| Crystal | Symmetry | Functional | Result |
|---|---|---|---|
| NaVSiO5 | Cc | r²SCAN | calculated electronic band gap 2.18 eV |
| MgTiV2N4 | Pmma | r²SCAN | shear modulus G 217 GPa; tensile modulus 520 GPa |
| ScTiGe | I4/mmm | r²SCAN | V/N 18.7 A^3/atom |
| CaMnTc2O6 | R3 | r²SCAN | largest atomic magnetic moment 4.12 μB; saturation magnetisation μ_0M_s 0.51 T; energetic preference for ferromagnetism over the lowest-lying alternative ordering -194 meV per magnetic atom |